Formula; Symmetry; Method; Interband ε2 (3 eV); Interband ε2 (5 eV)
tetragonal Ag1 In8 Y2; P4/mmm, no. 123; DFT-r2SCAN; 11; 4.9